Computed values

formula; space group; case; functional; result
PtNiGd2Cd2Ge4; C222; -; hybrid DFT (HSE06); "density of states N(E) averaged over approximately E_F ± 0.4 eV 0.207 states/eV per atom; spin polarisation in the vicinity of the Fermi level -0.85 %; highest spin magnetic moment among all atomic sites 7.138 μB; mixing enthalpy with respect to I-4m2 CdGdPtGe2 and I-4m2 CdGdNiGe2 -4.605 meV atom⁻¹"
TaHf2N3; C2/m; -; AM05; density of states N(E) averaged over approximately E_F ± 0.4 eV 0.320 states/eV per atom
AuAgPt2Zr8; I4/mmm; -2.4% equibiaxial strain in (100); DFT (LDA); density of states N(E) averaged over approximately E_F ± 0.4 eV 0.678 states/eV per atom
Zn2PdPt3Si4; C2; -; r2SCAN+SOC; "density of states N(E) averaged over approximately E_F ± 0.4 eV 0.266 states/eV per atom; mixing enthalpy with respect to C2/m ZnPt2Si2 and C2/m ZnPd2Si2 -4.204 meV atom⁻¹"
Ir3Si; I4/mcm; -; WC; density of states N(E) averaged over approximately E_F ± 0.4 eV 0.599 states/eV per atom
Ga7NP3Sb3; R3m; -; DFT (LDA); density of states N(E) averaged over approximately E_F ± 0.4 eV 0.136 states/eV per atom
NbTi5CN5; P3m1; -; DFT-PBEsol; "density of states N(E) averaged over approximately E_F ± 0.4 eV 0.385 states/eV per atom; G_H 195.6 GPa; polycrystalline Young's modulus (Hill) 481.8 GPa; elastic modulus C11 546.8 GPa; elastic modulus C12 158.2 GPa; elastic modulus C13 190.5 GPa"
In3Zn3PtPd2Zr3; Imm2; -; r2SCAN+D3(BJ)-ATM; density of states N(E) averaged over approximately E_F ± 0.4 eV 0.347 states/eV per atom
VAl5; P6322; -; DFT-PBEsol; "density of states N(E) averaged over approximately E_F ± 0.4 eV 0.624 states/eV per atom; G_H 70.46 GPa; polycrystalline Young's modulus (Hill) 174.2 GPa; elastic modulus C11 188.2 GPa; elastic modulus C12 60.26 GPa; elastic modulus C13 71.09 GPa"
WSi5C6; P3m1; -; r2SCAN+D3(BJ)-ATM; density of states N(E) averaged over approximately E_F ± 0.4 eV 0.163 states/eV per atom
MoReSn2S8; P3m1; -; r2SCAN+rVV10; density of states N(E) averaged over approximately E_F ± 0.4 eV 0.197 states/eV per atom
TiTa2N3; P-62c; -; hybrid DFT (HSE06); density of states N(E) averaged over approximately E_F ± 0.4 eV 0.190 states/eV per atom
PbPtAl2Sr; Fmm2; -; rev-vdW-DF2; density of states N(E) averaged over approximately E_F ± 0.4 eV 0.364 states/eV per atom
CuNi; Pmmn; -; DFT-PBEsol; "density of states N(E) averaged over approximately E_F ± 0.4 eV 1.275 states/eV per atom; spin polarisation in the vicinity of the Fermi level -21.80 %; highest spin magnetic moment among all atomic sites 0.234 μB"
Ti2SO2; C2; -; DFT (LDA); density of states N(E) averaged over approximately E_F ± 0.4 eV 0.439 states/eV per atom
L10 PtZn; -; fixed MnPt cell; DFT (LDA); density of states N(E) averaged over approximately E_F ± 0.4 eV 0.262 states/eV per atom